Computed values

At the r²SCAN level, HfRuIrAl in F$\bar{4}$3m, no. 216 (T = 600 K) shows a lattice thermal conductivity of 9.4 W/(m K), an isotopically pure lattice thermal conductivity of 9.5 W/(m K), a lattice thermal conductivity in 100 nm grains of 6.3 W/(m K), a lattice thermal diffusivity of 3.5 mm²/s, an isochoric heat capacity of 2.66 MJ/(m³ K) and a heat capacity weighted anharmonic linewidth percent of frequency of 0.91.
At the r²SCAN level, SrBi$_2$O$_6$ in P$\bar{3}$1m, no. 162 (T = 300 K) shows a lattice thermal conductivity of 6.0 W/(m K), an isotopically pure lattice thermal conductivity of 6.0 W/(m K), a lattice thermal conductivity in 100 nm grains of 3.9 W/(m K), a lattice thermal diffusivity of 2.9 mm²/s, an isochoric heat capacity of 2.07 MJ/(m³ K) and a heat capacity weighted anharmonic linewidth percent of frequency of 1.3.
At the r²SCAN level, Ta2Pt3S8 in Pbam (at 300 K) shows a lattice thermal conductivity of 16 W/(m K), an isotopically pure lattice thermal conductivity of 16 W/(m K), a lattice thermal conductivity in 100 nm grains of 7.8 W/(m K), a lattice thermal diffusivity of 8.8 mm²/s, an isochoric heat capacity of 1.77 MJ/(m³ K) and a heat capacity weighted anharmonic linewidth percent of frequency of 0.54.
According to r²SCAN, TiFe$_4$Si$_3$ in P4/mmm, no. 123 (T = 300 K) has a lattice thermal conductivity of 43 W/(m K), an isotopically pure lattice thermal conductivity of 47 W/(m K), a lattice thermal conductivity in 100 nm grains of 29 W/(m K), a lattice thermal diffusivity of 13 mm²/s, an isochoric heat capacity of 3.22 MJ/(m³ K) and a heat capacity weighted anharmonic linewidth percent of frequency of 0.27.